Crystal	Case	Functional	¹⁴N isotropic hyperfine coupling constant [MHz]	¹⁴N dipolar HFCC A_dip (A∥ = A_iso + 2A_dip) [MHz]	net spin within the atom's Voronoi cell [electrons]
2H-aluminum nitride	pair made of a B-for-Al substitution and a C-for-N substitution (B_Al–C_N), charge +2, spin 1/2, about Cs symmetry, nucleus: N with 4 Al at 1.86 to 1.93 Å, 3.32 Å from the atom with the most spin, mean of 2 alike	DD-PBE0 on HSE06 geometries	4.17	1.37	0.024